## baddeleyite-type HfO<sub>2</sub>, Cr interstitial defect (Cr<sub>i</sub>), each chemical potential set to the energy per atom of the pure element
HSE06 results
remark: a lower state may be missing; a hybrid suits this metal reservoir poorly; not checked against measurements
energy of formation for net charge 0 with the electron chemical potential at the VBM: 4.46 eV
energy of formation for net charge -1 with the electron chemical potential at the VBM: 9.81 eV

## free pair of neutral bromine and cesium atoms, energetically lowest electronic state obtained
scalar-relativistic r2SCAN results
HOMO energy at 0.7 Å: -3.62 eV
HOMO energy at 0.8 Å: -3.12 eV
HOMO energy at 0.9 Å: -2.80 eV
HOMO energy at 1 Å: -2.42 eV
HOMO energy at 1.1 Å: -2.05 eV
HOMO energy at 1.2 Å: -2.58 eV

## monoclinic HfO2(010) between TiN(001) electrodes with 3.7 more O per nm², O atom (bonded to 2 Ti at 1.80 to 2.65 Å and 1 Hf at 1.96 Å; bonded to the added Ti; 1.8 Å into the monoclinic HfO2(010) from the electrode's outer plane) at Ti on Hf's site (3.2 Å into the monoclinic HfO2(010) from the electrode's outer plane) in a stack
r2SCAN ΔSCF results
remark: atoms' shifts narrowly missed their lab check; one small model of the interface; the shift's zero is unsure by a few tenths of an eV
O 1s core-level binding-energy shift ΔE<sub>B</sub> from the mean peak position 3 to 5.5 Å from the metal in monoclinic HfO<sub>2</sub>(010) with the defect absent: -1.05 eV

## aqueous cleavage of the Si-O bond of Si(OH)-O at a bridgehead of the cage Si(OSiH2O)3SiH (a cluster model of SiO2) by F⁻, plus 3 explicit H2O, etchant conc. 1 M, proceeding associatively
ωB97M-V/SMD//B3LYP-D4 results
remark: this method missed its lab check
Gibbs free energy of activation ΔG‡ at 25 °C for the greatest climb from the reactants or any previously reached minimum: 55.8 kJ/mol
decadic logarithm of the Eyring–Polanyi rate per bond in s⁻¹ at 25 °C with etchant at 1 mol dm⁻³: 3.0
Eyring log(k<sub>2</sub>/M⁻¹ s⁻¹) per bond at 25 °C and infinite dilution: 3.0

## amorphous SiO<sub>2</sub> with 4.1 OH/nm², reaction O-[C3H9Si]* + Ta(NMe2)5 → O-Ta(NMe2)4* + [C3H9Si]NMe2 (Ta(NMe2)5 = pentakis(dimethylamido)tantalum) at a full inhibitor layer of (dimethylamino)trimethylsilane (bound by SiMe3(NMe2) + H* → SiC3H9* + C2H7N; 2.8 per nm²), less one molecule per cell,, slab cell with a surface area of 1.45 nm²
r2SCAN+rVV10 results
remark: not checked against measurements; one patch of a glass that a learned potential made; the slab has a lower form
energy of the adsorbed products relative to the separated reactants: -0.52 eV
ΔE, separated reactants → separated products: -0.04 eV

## IrB in Cmcm
r2SCAN+rVV10//rev-vdW-DF2 results
remark: not checked against measurements
E<sub>f</sub>: -0.2 eV per atom

## H-covered Ge(001)-2×1, with its top layer of Si, reaction H* + H* → H2(g) (recombinative desorption) with one atom from each of two neighbouring top atoms that aren't dimerised (SiH-H and SiH-H), lateral cell area of 2.56 nm²
RPBE//r2SCAN+rVV10 results
remark: not checked against measurements
net reaction energy to the desorbed, separated products: -0.03 eV
ΔE<sub>rxn</sub> (adsorbed products, before desorption): -0.03 eV
energy of desorption of the gaseous product: 0.01 eV

## carbon occupying one nitrogen site in a single layer of β-ZrNCl in vacuum
HSE06 results
remark: such sites, shapes and spins missed their lab check
total spin moment, charge state 0: 1 μ_B
minimum C–Zr distance for defect charge 0: 2.18 Å
q<sub>Bader</sub>(C), charge state 0: -1.54 e
total spin moment, charge state -1: 0.0 μ_B
minimum C–Zr distance for defect charge -1: 2.13 Å
q<sub>Bader</sub>(C), charge state -1: -1.82 e

## non-crystalline In–Ga–Zn oxide with [In]:[Ga]:[Zn] = 5:1:3, O atom (bonded to 4 In; 3.89 Å from the defect) at an O vacancy holding one H (charge +1; as H on metal; the missing O was bonded to 3 In and 1 Zn; nearest metals In at 2.0 Å, In at 2.2 Å, Zn at 2.2 Å, In at 2.7 Å and In at 3.5 Å)
r2SCAN results
remark: such values missed their lab check; a learned potential made the glass
¹⁷O NMR quadrupolar coupling parameter C_Q: 1.01 MHz
asymmetry parameter of the nuclear quadrupole interaction: 0.29

## dissociation of adsorbed CCN to adsorbed CN and C on the Si termination of PtSi(011) (cell with b < a < c)
optB88-vdW//rev-vdW-DF2 results
remark: the same calculation in rev-vdW-DF2 missed its lab check; the surface itself rearranges
reaction barrier measured from the adsorbed reactant: 2.16 eV

## gaseous SnH3(NEt2), name: (diethylamido)trihydridotin
ωB97X-D3(BJ) results
vibrational zero-point energy: 4.360 eV

## layered hexagonal (held flat) GaN with compensating vacancies on 2.08% of the cation sites and compensating vacancies on 2.08% of the N sites, no external stress, supercell composition Ga<sub>47</sub>N<sub>47</sub>
LDA results
lattice parameter a: 3.287 Å
c lattice parameter: 4.652 Å

## gaseous MoHF3, name: trifluorohydridomolybdenum
ωB97X-D3(BJ) results
q<sub>Hirshfeld</sub>(Mo): 0.85 e
q<sub>Hirshfeld</sub>(H): -0.09 e
charge on each fluorine atom by Hirshfeld partitioning: -0.25 e
Mo Hirshfeld spin population: 1.71
H Hirshfeld spin population: 0.02
Hirshfeld ρ<sub>s</sub> per F atom: 0.09

## gas-phase reaction Hf(MeCp)2(CH3)2 + cyclo[OSiH2OSiH2] → Hf(OSiH2OSiH2CH3)(MeCp)2(CH3), second reactant: a molecular model of a siloxane ring of two Si; surface modeled: silica
r2SCAN-D4//ωB97X-D3(BJ) results
remark: not checked against measurements
ΔH<sub>rxn</sub> at 298 K: -226.6 kJ/mol

## Mo substituting for Ru at the Σ5 (310)[001] symmetric tilt grain boundary in CsCl-type RuAl, substituting for Ru 1.7 Å from the boundary plane, one solute atom per 0.84 nm²
r2SCAN results
remark: not checked against measurements
energy change on moving the solute from a substitutional site in bulk RuAl to the segregation site: -0.32 eV

## aqueous conversion of H<sub>3</sub>PO<sub>4</sub> and SiCl(SiH<sub>3</sub>)<sub>3</sub> into HCl and Si(SiH<sub>3</sub>)<sub>3</sub>(OP(O)(OH)<sub>2</sub>), pure water as a continuum only, non-dissociated solutes at 1 mol/L
ωB97M-V/SMD//B3LYP-D4 results
remark: checked against only a few measurements
reaction Gibbs energy Δ<sub>r</sub>G at 25 °C: 22.1 kJ/mol
ΔE<sub>rxn</sub> (electronic): 15.5 kJ/mol

## C segregant at the Ti-terminated Mo(110)/TiN(111) coincidence interface, areal solute density 1/0.98 nm⁻², commensurate 14:13 surface cells, θ = 0.8°, ε(TiN) = 0.2%, -2.7%
PBEsol results
remark: the same calculation in r2SCAN missed its lab check; an idealized interface, with no sites tried inside the TiN
solute-induced change in the work of separation per solute atom in the Rice-Wang model, solute on the TiN side after fracture (negative = embrittling): 0.92 eV

## Al(C2H5)2(EtCp) adsorbed on Al/Ni-terminated NiAl(110)
r2SCAN+rVV10//rev-vdW-DF2 results
remark: the same calculation in rev-vdW-DF2 missed its lab check; a bond is so stretched that an adsorbate may be little more than its pieces; some starts fell apart, so it may be short-lived
chemisorption or physisorption energy (negative if bound): -1.70 eV
formation energy relative to Al(s), CH<sub>4</sub>(g) and H<sub>2</sub>(g): 9.24 eV

## gallium-doped ZrO<sub>2</sub> in the polar Pca2_1 phase, Ga on 6.25% of cation sites with compensating V_O on 1.56% of O sites, (001) epitaxial film, -2% biaxial strain, alloy modeled by one Zr<sub>30</sub>Ga<sub>2</sub>O<sub>63</sub> SQS
PBEsol results
remark: not checked against measurements
mean static relative permittivity at constant strain: 28.0
clamped out-of-plane dielectric constant of the film (static): 35.9
orientationally averaged ε<sub>∞</sub>: 5.45
clamped static relative permittivity along a (long axis): 21.5
ε<sub>22</sub>^S (static): 26.6
low-frequency dielectric constant along [001], the polar axis, at constant strain: 35.9

## H interstitial near the GeO<sub>2</sub>–Ge(001) interface, 4.2 Å deep in the Ge from interface 1, bonds to 2 Ge at charge +1 vs. 1 Ge at charge -1
HSE06 results
remark: one site in one model; a metastable level; this method missed its lab check; includes rebonding
vertical trap level E<sub>T</sub> − E<sub>V</sub>(Ge) for charge +1 → 0: 0.52 eV
E(q = 0, geometry of q = +1) − E(q = 0, relaxed geometry): 0.14 eV
vertical trap level E<sub>T</sub> − E<sub>V</sub>(Ge) for charge 0 → +1: 0.23 eV
E(q = +1, geometry of q = 0) − E(q = +1, relaxed geometry): 0.15 eV
configuration-coordinate difference ΔQ between the +1 and 0 charge states: 9.6 amu^½ Å

## gaseous Rh(Me-amd)2, name: bis(N,N'-dimethylacetamidinato)rhodium
r2SCAN-D4//ωB97X-D3(BJ) results
remark: not checked against measurements
IE_v: 6.12 eV
EA (vertical): 0.26 eV
EA (adiabatic): 0.46 eV
anion VDE: 0.68 eV

## polar orthorhombic (Pca21) ZrO2 with La on 6.25% of the cation sites and compensating vacancies on 1.56% of the O sites, (111) film at 0% biaxial strain, one quasi-random Zr30La2O63 cell
r2SCAN results
remark: not checked against measurements
lattice parameter a: 5.313 Å
b-axis lattice constant: 5.100 Å
c lattice parameter: 5.149 Å

## splitting of a free HfH<sub>2</sub>Cl<sub>2</sub> molecule into neutral HfH<sub>2</sub>Cl and Cl fragments
r2SCAN-D4//ωB97X-D3(BJ) results
remark: not checked against measurements
D_0: 5.54 eV

## sinoite (Si<sub>2</sub>N<sub>2</sub>O), Ru interstitial defect (Ru<sub>i</sub>), minimum-energy geometry along the jump path
PBEsol results
remark: a rival form or path lies close; not checked against measurements
defect relaxation volume in charge state +1 at E<sub>F</sub> = E<sub>VBM</sub>: -3.3 Å3
relaxation volume for q = +1, E<sub>F</sub> at the CBM: 7.1 Å3

## bare Cu(111) slab, reaction C2H5S* + H2O → EtSH + OH* at a full inhibitor layer of ethanethiol (bound by EtSH → C2H5S* + ½ H2; 6.1 per nm²), slab cell with a surface area of 1.48 nm²
RPBE//r2SCAN+rVV10 results
remark: r2SCAN+rVV10 missed its lab check on layers' densities and losses
energy of the adsorbed products relative to the separated reactants: 1.73 eV
ΔE, separated reactants → separated products: 1.02 eV
reaction energy between isolated reactants and isolated products, surface annealed: 0.50 eV
energy required to desorb the gaseous product: -0.71 eV

## BH3 adsorbed on hydroxylated α-Al2O3(0001), with 15.3 bridging OH per nm², coverage 0.73 per nm², intact
RPBE-D3//r2SCAN+rVV10 results
remark: not checked against measurements; counts from the monomer, though the vapour can be largely dimers
E<sub>slab</sub>+ads − E<sub>slab</sub> − E<sub>ads</sub>,free: -1.58 eV

## Si(111):H (one H per top Si atom) after 7.8 nm⁻² of the H is displaced by Br, removal of one surface atom as SiBr(g), A = 1.15 nm² per surface cell
HSE06//r2SCAN+rVV10 results
remark: not checked against measurements; an upper bound
minimum removal energy over the sites sampled, any ligands coming from the surface: 5.94 eV

## bare Ru(0001) slab, reaction [C5H9O2]* + HfCp(NMe2)3 → NMe2* + [C5H9O2]Hf(C5H5)(NMe2)2* (HfCp(NMe2)3 = (cyclopentadienyl)tris(dimethylamido)hafnium) at a full inhibitor layer of pivalic acid (bound by tBuCOOH → C5H9O2* + ½ H2; 3.8 per nm²), less one molecule per cell,, surface cell area 1.57 nm², p = 10 Pa
transition-state theory on r2SCAN+rVV10 results
remark: not checked against measurements; from a constrained structure, not a true saddle; the final products' energy is unknown; with estimated vibrations
lg(r<sub>net</sub> / s⁻¹) per site, competing pathways excluded, T = 150 °C: -25.0
lg(r<sub>net</sub> / s⁻¹) per site, competing pathways excluded, T = 250 °C: -21.6
lg(r<sub>net</sub> / s⁻¹) per site, competing pathways excluded, T = 350 °C: -19.2

## the first transition state in the aqueous cleavage of the Si-N bond of Si(CH3)3-NHSiH3 (a cluster model of SiCN) by HF, 3 further explicit waters, etchant at 1 mol/L, associative path; at this point: Si-F forms
ωB97M-V/SMD//B3LYP-D4 results
Wiberg index of the scissile Si–N bond to the leaving group: 0.52
IAO charge on the central Si atom: 1.49 e
leaving-nitrogen IAO charge: -0.92 e
Si-F WBO (bond being formed): 0.09

## gas-phase reaction Sn(SiMe3)4 → Sn(SiMe3)3 + SiMe3
r2SCAN-D4//PBE0-D3(BJ) results
BDE at 298 K: 257.7 kJ/mol

## non-crystalline InGaZnO<sub>4</sub>, O atom (bonded to 2 Ga and 2 Zn; 3.40 Å from the defect) at interstitial H (charge -1; as a hydroxyl; nearest metals Zn at 2.4 Å, Ga at 2.6 Å, In at 2.6 Å, In at 2.9 Å and Zn at 3.2 Å)
HSE06 on r2SCAN geometries results
remark: such values missed their lab check; a learned potential made the glass; it may ionize in a larger cell; metals trap two of the electrons, and in HSE06 such forms are almost never as stable as charge +1; includes a lasting rearrangement of the glass
¹⁷O NMR quadrupolar coupling parameter C_Q: 2.13 MHz

## Ge-substituted Pca2₁ ZrO<sub>2</sub>, 6.25% of cation sites, ε<sub>xx</sub> = ε<sub>yy</sub> = -1% referred to the polar phase's (111) plane, this phase's own lowest-energy orientation, one SQS realization, Zr<sub>30</sub>Ge<sub>2</sub>O<sub>64</sub>
r2SCAN results
remark: not checked against measurements
total energy relative to the ferroelectric orthorhombic (Pca2_1) film: -0.1 meV per formula unit